{"formula": "WTa2", "case": "(110)-oriented film, ≈9-Å-thick layer, film plane {611} in the underlying cubic frame", "xc": "BEEF-vdW", "theoretical band gap [eV]": 0.00}
{"formula": "monoclinic wolframite-type WCuO4(0 0 1) surface", "case": "film 10.0 angstroms in thickness", "measured": "bulk WCuO4 (P-1): band gap 2.25 eV", "xc": "DFT-HSE06", "remark": "not the ground state", "theoretical band gap [eV]": 3.02}